Computed values

[ωB97M-V//ωB97X-D3(BJ)] gas-phase ion-pair formation e⁻ + SnMe(NH2) → SnMe⁺ + NH2⁻ + e⁻ (remark: not checked against measurements): thermochemical threshold at 0 K = 9.29 eV
[ωB97X-D3(BJ)] gaseous Pt(CO)2(SMe2)⁻, doublet, anion of: dicarbonyl(dimethyl sulfide)platinum: vibrational zero-point energy = 2.520 eV
[HSE06 on r2SCAN+rVV10 geometries] rutile TiO2 with 3 Te for Ti in 8 formula units, one quasi-random cell, stress-free, space group C2 (remark: not checked against measurements): calculated band gap = 3.03 eV
[PBE0-D3(BJ)] gaseous Mg(triaz)2, triaz: 1,3-diisopropyltriazenido: Mg-N bond length (central atom to ligand) = 2.059 Å, q_IAO of the central Mg = 1.45 e, atoms-in-molecules (AIM) charge of the central Mg atom = 1.71 e
[rev-vdW-DF2//r2SCAN+rVV10] amorphous SiO2 with 4.1 OH per nm², reaction O-H* + (O)2HfCl2* → (O)3HfCl* + HCl (later ligand exchange; following O-H* + HfCl4 → O-HfCl3* + HCl and then O-H* + O-HfCl3* → (O)2HfCl2* + HCl; the grafted Hf is bonded to two O and one OH of the surface), 1.45 nm² cell (remark: r2SCAN+rVV10 missed its lab check on barriers; one patch of a glass that a learned potential made): activation energy = 0.88 eV, reverse reaction barrier relative to the adsorbed product state = 0.29 eV, overall energy barrier including desorption (largest rise from any state to a later one) = 1.17 eV
[r²SCAN] a-InGaZnO4 (low density, 4.75 g/cc), Zn atom (with a share of the trapped electrons; neighbours O at 1.91, 2.00 and 2.12 Å; nearest metal In at 2.63 Å; 4.03 Å from the defect) at interstitial H (charge -1; as a hydroxyl; nearest metals Zn at 2.4 Å, In at 2.7 Å, Ga at 3.0 Å, Zn at 3.4 Å and Zn at 4.0 Å) (remark: such values missed their lab check; a learned potential made the glass; metals trap two of the electrons, and in HSE06 such forms are almost never as stable as charge +1; includes a lasting rearrangement of the glass): ⁶⁷Zn NQCC (C_Q) = -18.8 MHz, asymmetry parameter η of the electric field gradient tensor = 0.80
[HISS] interstitial N2 molecule in amorphous In-Ga-Zn oxide (In:Ga:Zn = 2:2:1), vs. gas-phase N2, Fermi level set to the CB edge, site by a void, relaxed structure for q = 0: N2 molecule, zero metal coordination on each N (remark: a learned potential made the glass; not checked against measurements; without dispersion; one site in one model): defect formation energy, q = 0 = 0.34 eV
[PBEsol] wurtzite-structure Al0.75Sc0.25N containing 8.33 at.% zinc and 8.33 at.% hafnium relative to total cations, zero external stress, random alloy modelled by one Al28Sc12Hf4Zn4N48 SQS, no domain walls (remark: not checked against measurements): elastic constant C11 = 284 GPa, elastic constant C12 = 145 GPa, elastic constant C13 = 132 GPa, elastic constant C33 = 183 GPa, elastic constant C44 = 89 GPa
[PBEsol] perovskite compound SrTiO3, (110) film clamped to the lattice of SrRuO3, space group Cc, pseudocubic axes a ≤ b, single domain at 0 K and fixed strain (remark: the same calculation in r2SCAN+rVV10 missed its lab check; functionals disagree on how polar it is; seems to include a switch that may be irreversible; the cell is polar, so this may be a frozen ferroelectric's response; omits the quantum motion that keeps real SrTiO3 non-polar): out-of-plane differential permittivity averaged over fields from −1 to +1 MV/cm = 304, field-induced polarization perpendicular to the film at 1 MV/cm, for the stiffer field polarity = 9.99 μC/cm2, dielectric energy storage density under 1 MV/cm perpendicular to the film for the stiffer field sign = 4.26 J/cm³
[r2SCAN+rVV10 on rescaled rev-vdW-DF2 geometries] substitutional O at a top-layer Si site of the Si-terminated tetragonal WSi2(112) surface, O shifts off the site during geometry optimization (remark: the same calculation in rev-vdW-DF2 missed its lab check on pure metals): substitution energy of O for Si (O referenced to gas-phase H2O minus H2, Si to solid Si) = -0.04 eV, impurity segregation energy, E(this site) − E(same site type 4.4 Å deep) = -3.60 eV
[scalar-relativistic MP2] neutral Co atom interacting with a neutral Cs atom in vacuum, lowest-lying state found, unrestricted orbitals (remark: less sure, as one determinant describes the pair poorly; unlike r2SCAN's): number of spin-up minus spin-down electrons with the atoms 1.8 Å apart = 0.00
[PBE0-D3(BJ)//ωB97X-D3(BJ)] gas-phase dissociative ionization e⁻ + SnMe(NH2)3 → Sn(NH2)3 + CH3⁺ + 2 e⁻ (remark: not checked against measurements): thermochemical threshold at 0 K = 12.65 eV
[r²SCAN] Al (Fm-3m), Mn-O pair (Mn on Al's site and interstitial O), 108-site supercell, 4.35 Å apart, sharing 1 host neighbour, O beside 4 Al (remark: not checked against measurements; may not be converged with the k-mesh): binding energy of the complex (positive if association is favoured) = 0.038 eV
[r²SCAN] cubic W (Im-3m), vacancy-trapped carbon, equilibrated vacancies, P_CH4 = P_H2 = 1 bar, provided no compound phase forms (remark: not checked against measurements): log10 of the equilibrium concentration of dissolved C in atoms per host atom at 100 °C = -54.0, log10 of the equilibrium concentration of dissolved C in atoms per host atom at 400 °C = -27.3, log10 of the equilibrium concentration of dissolved C in atoms per host atom at 800 °C = -14.6
[transition-state theory with Eckart tunneling on r2SCAN-D4//ωB97X-D3(BJ)] the gas-phase reaction TiCl4 + Si(CH3)(OSiH3)3 → Ti(CH3)Cl3 + SiCl(OSiH3)3, second reactant: a molecular model of a methyl; surface modeled: a low-k organosilicate (remark: not checked against measurements; another of the model's groups binds in the highest saddle, which may lie too low): decadic logarithm of the reaction rate constant in cm³ per molecule per second at 100 °C in the high-pressure limit = -40.7, decadic logarithm of the reaction rate constant in cm³ per molecule per second at 200 °C in the high-pressure limit = -35.6, decadic logarithm of the reaction rate constant in cm³ per molecule per second at 300 °C in the high-pressure limit = -32.2, decadic logarithm of the reaction rate constant in cm³ per molecule per second at 400 °C in the high-pressure limit = -29.8
[PBEsol (partly with r2SCAN force constants) + T-matrix and Boltzmann transport] zinc blende CSi, S on the C site (SC), charge +2, defect conc. 1E20 cm-3, w/o free-carrier scattering (remark: the same calculation in r2SCAN missed its lab check on dopants that give free carriers): average phonon-defect scattering rate at 2 THz due to the mass difference only = 0.040 ns⁻¹, average phonon-defect scattering rate at 3 THz due to the mass difference only = 0.23 ns⁻¹, average phonon-defect scattering rate at 4 THz due to the mass difference only = 0.86 ns⁻¹, average phonon-defect scattering rate at 6 THz due to the mass difference only = 7.5 ns⁻¹, average phonon-defect scattering rate at 8 THz due to the mass difference only = 32 ns⁻¹, average phonon-defect scattering rate at 12 THz due to the mass difference only = 16 ns⁻¹
[HSE06 + Boltzmann transport with a constant mean free path] ScHCl (R-3m), r2SCAN structure (remark: the same calculation in r2SCAN missed its lab check; without dispersion, so weakly bound layers or chains may lie too far apart; a component's sign depends on the scattering that is assumed; so anisotropic that a polycrystal's value can lie far from the mean; numerically unsure, as it hardly conducts in one direction): ordinary Hall coefficient R0 at 295 K in a weak field parallel to a (negative for electron-like carriers) = -126 ×10⁻¹⁰ m³/C, 295 K low-field ordinary Hall coefficient (B along c, electrons negative, holes positive) = -28.7 ×10⁻¹⁰ m³/C, direction-averaged ordinary low-field Hall coefficient RH at 295 K (negative for electrons) = -93.6 ×10⁻¹⁰ m³/C
[r2SCAN ΔSCF on r2SCAN+rVV10 geometries] bare β-Si3N4(0001), C atom (in C9H24HfN3; bonded to 3 H, C and Hf) of the adsorbed product of the step Hf(NEtMe)4 → Hf(NEtMe)3* + NEtMe*, coverage 0.67 per nm² (remark: its lab check passed, but had no case like this; the surface is metastable, as it has a lower form; the product may have lower forms): carbon 1s ionisation energy referred to the adsorbate-free surface's vacuum level after calibration against a single measured line = 291.62 eV
[optB88-vdW//rev-vdW-DF2] elementary step OSiO* + * → SiO* + O* on Al3Ta(110) with Al termination (remark: not checked against measurements): surface reaction energy ΔE, each adsorbate in its own cell = 0.57 eV
[r2SCAN+rVV10] HF adsorbed on monolayer MoSe2 (freestanding), non-dissociative adsorption, θ = 0.66 nm⁻²: E_def(surface) = 0.00 eV, adsorbate deformation energy = 0.01 eV, adsorbate-surface interaction energy E_int at the adsorbed geometry = -0.17 eV, non-local van der Waals contribution to the adsorption energy = -0.06 eV, change in zero-point energy upon adsorption = 0.03 eV, highest adsorbate harmonic frequency = 3868 cm-1
[r2SCAN+rVV10//rev-vdW-DF2] reaction Rh(MeCp)(chd)* + O* → Rh(cyclo[CH2CHCHCHCHCH])(MeCp)* + OH* on Rh(111), chd: 1,3-cyclohexadiene (remark: this method puts whole depositions too far uphill; the slab's lower magnetic state isn't used): surface reaction energy ΔE, each adsorbate in its own cell = -2.40 eV
[RPBE//rev-vdW-DF2] CH2C(CH2)NC* → CH2CCH2* + CN* on Ni/Si-terminated NiSi(111) (remark: not checked against measurements): surface reaction energy ΔE, each adsorbate in its own cell = -0.66 eV
[r²SCAN] cubic Al3Sc (Pm-3m), unsupported (111) film with a thickness of 1.18 nm, made, 5 atomic layers thick, top surface covered by an ordered oxygen overlayer at 3.5 atoms nm⁻², T = 300 K, current ∥ [10-1], from atomic-sphere projections: ballistic conductance projected onto the O adsorbate, normalized to the total = 2.1 %, fraction of the ballistic conductance carried by layer 1 from the top (Al/Sc) = 17.8 %, fraction of the ballistic conductance carried by layer 2 from the top (Al/Sc) = 18.0 %, fraction of the ballistic conductance carried by layer 3 from the top (Al/Sc) = 17.1 %, fraction of the ballistic conductance carried by layer 4 from the top (Al/Sc) = 22.9 %, fraction of the ballistic conductance carried by layer 5 from the top (Al/Sc) = 22.1 %
[RPBE] hexagonal Pd5Sr (P6/mmm) (remark: not checked against measurements): square of the intraband plasma energy along the a axis = 16.0 eV², squared Drude plasma frequency (ħω_p)² along c = 25.0 eV²
[PBEsol] tetragonal Al3Os2 (I4/mmm), random distribution of Os on the Al sublattice, defect site fraction 6.0/100 overall, 10% on Al sites, spin-polarized with FM initial guess: typical Os–Os NN distance = 2.68 Å, typical shortest Os–Al distance for each Os atom = 2.52 Å, typical Al–Al NN distance = 2.69 Å
[rev-vdW-DF2//r2SCAN+rVV10] amorphous HfO2 with 6.7 OH/nm², reaction C3H9Si* + H2O → C3H10OSi + H* at a full inhibitor layer of chlorotrimethylsilane (bound by SiMe3Cl + H* → SiC3H9* + HCl; 2.5 per nm²), 1.19 nm² supercell (remark: r2SCAN+rVV10 missed its lab check on layers' densities and losses; one patch of a glass that a learned potential made): surface reaction barrier starting from the adsorbed state = 2.04 eV, ETS relative to the separated reactants = 1.18 eV, E(adsorbed products) − E(separated reactants) = -0.26 eV, ΔE, separated reactants → separated products = 0.40 eV, reaction energy for desorption of the gaseous product = 0.66 eV
[PBEsol] diffusion of the interstitial C along the coincidence interface of Al3Sc(111) with Ti-terminated TiN(111), matched at 1:4 surface cells, rotated by 0°, TiN strained by -3.4% and -3.4% (remark: the same calculation in r2SCAN missed its lab check; an idealized interface): migration barrier Em, [10-1] direction = 1.67 eV, migration barrier Em, [-12-1] direction = 1.67 eV, lowest activation energy for migration along the boundary minus that in the bulk = -0.23 eV, migration barrier in the easiest direction minus the bulk's, plus the segregation energy = -0.94 eV
[PBE0-D3(BJ)//ωB97X-D3(BJ)] bond scission in a free Se(NH2)2 molecule to form Se(NH2) and NH2 (remark: not checked against measurements): BDE at 0 K = 2.26 eV
[transition-state theory on rev-vdW-DF2//r2SCAN+rVV10] pristine (100) surface of TiN, reaction [C4H9S]* + RuO4 → [C4H9S]ORuO3* at a full inhibitor layer of butanethiol (bound by BuSH → C4H9S* + ½ H2; 5.6 per nm²), 1.78 nm² supercell, gas pressure 10 Pa (remark: not checked against measurements; from a constrained structure, not a true saddle; other bonds change too; the reference layer relaxed to a lower form; the top may be a constrained point on the way into the layer; with estimated vibrations): log10 of the net rate per site in s⁻¹ at 150 °C, for this reaction in the absence of competing ones = -10.6, log10 of the net rate per site in s⁻¹ at 250 °C, for this reaction in the absence of competing ones = -8.5, log10 of the net rate per site in s⁻¹ at 350 °C, for this reaction in the absence of competing ones = -7.0
[RPBE//rev-vdW-DF2] F–Si bond cleavage in adsorbed SiF on Mo(111), leaving F* and Si*: activation energy (Ea) relative to the adsorbed reactant state = 0.20 eV
[HSE06] corundum-type Ga2O3, Ag on the Ga site (AgGa), each chemical potential set to the energy per atom of the pure element (remark: not checked against measurements): formation energy (charge -2, Fermi level at VBM) = 12.29 eV
[LDA] SrTiO3 perovskite (2 Al_Ti + 1 O vacancy per 8 f.u.), lowest arrangement found, stress-free, space group Amm2, pseudocubic axes a ≤ b ≤ c (remark: not checked against measurements; the cell is polar, so this may be a frozen ferroelectric's response; omits the quantum motion that keeps real SrTiO3 non-polar; includes local shifts around the defects): polarization estimated from nominal ionic charges = 1.3 μC/cm2